{"formula": "an adlayer of atomic F on Rh(211)", "case": "1.07 nm² cell", "xc": "rev-vdW-DF2", "remark": "lies above a mixture of thinner and denser layers in rev-vdW-DF2", "work function for an areal density of 11.2 adsorbates per nm² [eV]": 7.24, "average Bader charge per adsorbate at a coverage of 11.2 nm⁻² [e]": -0.55}
{"formula": "self-adsorbed atomic Mo on Mo(321)", "case": "slab cell with a surface area of 1.11 nm²", "xc": "rev-vdW-DF2", "remark": "lies above a mixture of thinner and denser layers in rev-vdW-DF2", "work function for an areal density of 12.6 adsorbates per nm² [eV]": 4.32, "average Bader charge per adsorbate at a coverage of 12.6 nm⁻² [e]": -0.07}
{"formula": "MoSi2", "sg": "I4/mmm, tetragonal", "case": "unsupported (101) film with a thickness of 0.59 nm, made, 6 atomic layers, Si termination top and bottom, bulk-truncated d12(Si–Mo) = 0.99 Å", "xc": "RPBE on rescaled r2SCAN geometries", "remark": "this method missed its lab check on elements' work functions", "electron work function [eV]": 4.83}
{"formula": "adlayer of N(CH3)2 on the Al-terminated (100) surface of RuAl", "case": "slab cell with a surface area of 1.07 nm²", "xc": "rev-vdW-DF2", "work function for an areal density of 3.7 adsorbates per nm² [eV]": 3.11, "average Bader charge per adsorbate at a coverage of 3.7 nm⁻² [e]": -0.89, "work function for an areal density of 4.7 adsorbates per nm² [eV]": 3.29, "average Bader charge per adsorbate at a coverage of 4.7 nm⁻² [e]": -0.87, "work function for an areal density of 5.6 adsorbates per nm² [eV]": 3.71, "average Bader charge per adsorbate at a coverage of 5.6 nm⁻² [e]": -0.80}
{"formula": "AlNi", "sg": "Pm-3m, cubic", "case": "unsupported (100) film with a thickness of 1.29 nm, made, 9 atomic layers, Al-terminated on both sides, ordered Cl adlayer of 6.1 atoms/nm² on the top surface", "xc": "r2SCAN meta-GGA", "remark": "this method missed its lab check on elements' work functions", "mean work function φ (upper and lower surfaces) [eV]": 4.19}
{"formula": "pseudomorphic Zn on Rh(111)", "case": "2 monolayers", "xc": "r2SCAN+rVV10", "remark": "the slab's magnetism may be an artefact", "E_vac − EF [eV]": 4.53, "shortest bond from the contact layer to a substrate Rh atom [Å]": 2.61, "mean Bader charge per first-layer atom [e]": 0.16, "magnitude of the Hirshfeld spin population N↑ − N↓ per atom in the top layer [μB]": 0.00}
{"formula": "Cp overlayer on the mixed Al/Rh-terminated (110) face of RhAl", "case": "slab cell with a surface area of 1.77 nm²", "xc": "rev-vdW-DF2", "work function for an areal density of 4.0 adsorbates per nm² [eV]": 4.09, "average Bader charge per adsorbate at a coverage of 4.0 nm⁻² [e]": -0.50}
{"formula": "fully strained (unrelaxed in-plane) epitaxial W layer on Zr(0001)", "case": "film thickness 1 ML", "xc": "r2SCAN+rVV10", "remark": "the slab's magnetism may be an artefact", "E_vac − EF [eV]": 4.76, "shortest bond from the contact layer to a substrate Zr atom [Å]": 2.64, "magnitude of the Hirshfeld spin population N↑ − N↓ per atom in the top layer [μB]": 0.01, "d-band center (εd) of the topmost layer relative to EF [eV]": 0.65}
{"formula": "initially bare Cu(111), after adsorbing 4.6 Br per nm²", "case": "0.66 nm² cell", "xc": "RPBE//r2SCAN+rVV10", "remark": "r2SCAN+rVV10 missed its lab check on level shifts", "φ [eV]": 4.79, "shift in work function (ΔΦ) caused by the surface modification [eV]": 0.13}
{"formula": "TiN", "sg": "Fm-3m, cubic", "case": "unsupported (111) film with a thickness of 1.1 nm, made, 9-layer slab, Ti-terminated on both sides", "xc": "RPBE on rescaled r2SCAN geometries", "remark": "this method missed its lab check on elements' work functions", "electron work function [eV]": 4.33}
{"formula": "an adlayer of CH3O on N-terminated ε-TaN(10-11)", "case": "1.12 nm² cell", "xc": "rev-vdW-DF2", "work function for an areal density of 8.9 adsorbates per nm² [eV]": 3.18, "average Bader charge per adsorbate at a coverage of 8.9 nm⁻² [e]": -0.61, "work function for an areal density of 10.7 adsorbates per nm² [eV]": 3.22, "average Bader charge per adsorbate at a coverage of 10.7 nm⁻² [e]": -0.60}
{"formula": "Ir", "sg": "Fm-3m, cubic", "case": "unsupported (111) film with a thickness of 3.11 nm, made, 14 atomic layers thick, top surface covered by an ordered hydrogen overlayer at 7.8 atoms nm⁻²", "xc": "RPBE on rescaled r2SCAN geometries", "remark": "this method missed its lab check on elements' work functions", "mean work function φ (upper and lower surfaces) [eV]": 5.34}
{"formula": "rearranged form of bare C54-TiSi2(001), after adsorbing 3.8 H per nm²", "case": "1.57 nm² slab cell", "xc": "rev-vdW-DF2//r2SCAN+rVV10", "φ [eV]": 4.40, "shift in work function (ΔΦ) caused by the surface modification [eV]": -0.18}
{"formula": "AlPt", "sg": "P2_13, cubic", "case": "unsupported (100) film with a thickness of 1.22 nm, made, thickness 10 atomic layers, two mixed Al/Pt surfaces, each cut 0.92 Å above the underlying Al/Pt layer", "xc": "PBEsol on rescaled r2SCAN geometries", "remark": "this method missed its lab check on elements' work functions", "electron work function [eV]": 4.54}
{"formula": "Ru(0001), with a quarter layer of O in hcp hollows (2×2)", "case": "1.01 nm² slab cell", "xc": "r2SCAN+rVV10", "φ [eV]": 5.29}
{"formula": "OH adlayer on Si-terminated MnP-type RhSi(011) (b < a < c)", "case": "slab cell with a surface area of 1.58 nm²", "xc": "rev-vdW-DF2", "remark": "the surface itself rearranges; at best metastable in rev-vdW-DF2; lies above a mixture of thinner and denser layers in rev-vdW-DF2", "work function for an areal density of 13.3 adsorbates per nm² [eV]": 5.11, "average Bader charge per adsorbate at a coverage of 13.3 nm⁻² [e]": -0.73}